## clean Si(001)-(2×1) surface, band of the Si-O stretch of OH bonded to Si (mixed with the motion of the slab's own bonds; bend of OH bonded to Si; one mode per cell) at the reacting site after the step H2O(g) → OH* + H* (at the two atoms of one dimer (bare Si and bare Ge)), 2.4 nm² supercell
DFT (PBEsol) results
remark: not checked against measurements; the product may have lower forms; rough, from few k-points
in-plane infrared intensity Ix + Iy per cell: 100 km/mol

## homogeneous gas-phase protolytic reaction between SiCl₄ and CH₃CH₂OH producing SiCl₃OCH₂CH₃ and HCl
CCSD(T)//ωB97X-D3(BJ) results
enthalpy change of the reaction at 298 K: -35.8 kJ mol⁻¹